Calculated properties

Task: estimate the r2SCAN meta-GGA result for a sheet of In3GaSe3S (remark: doubtful).
Answer: ionization potential 6.1 eV

Task: estimate the r2SCAN meta-GGA result for a neutral Ti vacancy (site 2 of 3) in ZrTi3Sb2P2 (P3m1) (32-atom cell, from the pure elements).
Answer: formation energy 3.1 eV

Task: estimate the MACE-MPA-0 (machine-learned potential) result for Hg4CdSe2Te3 (I-4m2).
Answer: lowest optical phonon at the zone centre (negative if imaginary) 21.74 cm⁻¹

Task: estimate the r2SCAN meta-GGA result for neutral interstitial selenium in Zn5CdSeTe5 (Cm) (36-atom cell).
Answer: calculated widest gap near the Fermi level 1.677 eV and calculated gap between filled and empty levels 1.677 eV

Task: estimate the HSE06 hybrid DFT result for the (11-20) surface of Cd3STe2 (P3m1) (8.9 Å film).
Answer: mean distance to the nearest neighbour 2.643 Å, distance between the film's outermost nuclei 7.523 Å and shortest distance between two atoms 2.475 Å

Q: What does DFT (PBEsol) give for Zr5Sb3S (P63/mcm)?
A: The density of states within about 0.4 eV of the Fermi level is 0.542 states/eV per atom.

Q: What does DFT (PBEsol) give for a neutral Zn vacancy (site 1 of 3) in Mg2Zn3S4Se (Imm2) (30-atom cell) (remark: doubtful)?
A: The net spin moment of the cell is 0.294 μB and the largest spin moment on one atom is 0.044 μB.

Q: What does EV93 give for the (100) facet of CeRh2Ge2 (cerium rhodium germanide) (I4/mmm) (8.2 Å film) (remark: doubtful)?
A: The work function is 3.5 eV.

Task: estimate the MACE-MPA-0 (machine-learned potential) result for the (001) surface of Ag4SnSe5 (I4/m) (8.2 Å film).
Answer: surface energy 0.3 J/m2

Task: estimate the HSEsol result for the (001) facet of intermetallic HfTa5Mo6 (Immm) (13.6 Å film).
Answer: work function 4.9 eV

Q: What does DFT (PBEsol) give for GaAl3Ge2O10 (Pnn2)?
A: The formation energy is -2.4 eV/atom.

Task: estimate the r2SCAN+rVV10 result for iridium-site manganese (next to 1 Co and 6 La) in intermetallic La6Ir2CoAu (R3) (1 in 6).
Answer: substitution energy 2.4 eV